First-principles data

Formula  System  Method  Remark  ²H quadrupole coupling constant C_Q [MHz]  η (EFG)
amorphous InGaZnO₄ cooled from the melt at 3 K/ps  H atom (neighbours Zn at 1.61 Å (which has 3 O), In at 2.02 Å (4 O); nearest O at 2.59 and 2.65 Å) at an O vacancy holding one H (charge -1; as H on metal; the missing O was bonded to 2 In, 1 Ga and 1 Zn; nearest metals In at 1.3 Å, In at 2.1 Å, Ga at 2.3 Å, Zn at 2.7 Å and Ga at 3.4 Å)  r2SCAN  such values missed their lab check, which had only other elements; a learned potential made the glass; metals trap two of the electrons, and in HSE06 such forms are almost never as stable as charge +1  0.062  0.24